{"compound": "MgAc2O4", "space_group": "I4/mmm", "system": "P substituting for O (next to 2 Mg), 1 in 20", "method": "DFT (PBEsol)", "remark": "doubtful", "theoretical widest gap near the Fermi level [eV]": 0.666}
{"compound": "La₃NiAl₅", "space_group": "#189", "method": "PET-OMat-S (machine-learned potential)", "shear modulus (Hill average) [GPa]": 35.15, "Young's modulus (Hill average) [GPa]": 88.59, "elastic constant C11 [GPa]": 88.83, "elastic constant C12 [GPa]": 42.02, "elastic constant C13 [GPa]": 46.23, "elastic constant C33 [GPa]": 111.9}
{"compound": "beta-Y₂Si₂O₇", "space_group": "#12", "system": "Nb_Si center, 1 in every 6 substituted", "method": "DD-PBE0", "theoretical widest gap near the Fermi level [eV]": 4.076, "theoretical gap between filled and empty levels [eV]": 3.640, "net spin moment of the cell [μB]": 1, "largest spin moment on one atom [μB]": 0.486}
{"compound": "Ti₂Rh₂AsP", "space_group": "#115", "method": "PET-OMAD-S (machine-learned potential)", "elastic Debye temperature [K]": 382.4}
{"compound": "Ti₂RhC", "space_group": "#166", "system": "S_C center, 1 in every 7 substituted", "method": "HSE12s", "density of states within about 0.4 eV of the Fermi level [states/eV per atom]": 0.420}
{"compound": "ZrSnSe4", "system": "sheet", "method": "r2SCAN meta-GGA", "lattice constant a [Å]": 3.811, "lattice constant b [Å]": 5.653, "height between the outermost atoms [Å]": 4.377}
{"compound": "La₂MnNiO₆", "space_group": "#14", "system": "(0 1 0) surface, 5.4 Å thick layer", "method": "DFT (PBEsol)", "ionization potential [eV]": 4.81}
{"compound": "Zr₂S", "space_group": "#164", "system": "(11-20) surface, 3.5 Å thick layer", "method": "HISS", "density of states within about 0.2 eV of the Fermi level [states/eV per atom]": 0.976}
{"compound": "Ba₂SnBi₂", "space_group": "#127", "system": "(1 0 0) surface, 8.4 Å thick layer", "method": "DFT (PBEsol)", "work function [eV]": 2.62}
{"compound": "CaAg11Zn", "space_group": "P-1", "system": "neutral Zn-on-Ag antisite (next to 12 Ag, 1 Ca and 1 Zn), 26-atom cell", "method": "r2SCAN meta-GGA", "mean outward shift of the defect site's first shell of neighbours [Å]": -0.009, "largest shift of a host atom [Å]": 0.151}
{"compound": "NbVC", "space_group": "P3m1", "system": "Ge substituting for C (next to 6 V), 1 in 12", "method": "r2SCAN+SOC", "density of states within about 0.4 eV of the Fermi level [states/eV per atom]": 0.583}
{"compound": "SrInN", "space_group": "#129", "system": "(1 0 0) surface, 3.8 Å thick layer", "method": "PET-MAD-S 1.6 (machine-learned potential)", "surface energy [J/m²]": 0.70}
{"compound": "MnFe₆Al₅", "space_group": "#65", "system": "(0 1 0) surface, 12.0 Å thick layer", "method": "DFT (PBEsol)", "mean distance to the nearest neighbour [Å]": 2.419, "distance between the film's outermost nuclei [Å]": 10.42, "shortest distance between two atoms [Å]": 2.383}
{"compound": "Ca₂PtGe₂", "space_group": "#12", "system": "neutral Va_Ge center (4-fold site), 30-atom simulation cell, with respect to the elemental phases", "method": "HSE06 hybrid DFT", "remark": "doubtful: it includes the strain energy of another functional's geometry", "formation energy [eV]": 1.69}
{"compound": "BaRu₂O₈", "space_group": "#12", "method": "HSE06 hybrid DFT", "net magnetic moment [μB per atom]": 0.18}
{"compound": "Y2AuCu4Ga3", "space_group": "P-4m2", "system": "neutral Ga vacancy (5-fold site), 30-atom cell, from the pure elements", "method": "BEEF-vdW", "remark": "doubtful: it includes the strain energy of another functional's geometry", "formation energy [eV]": 0.46}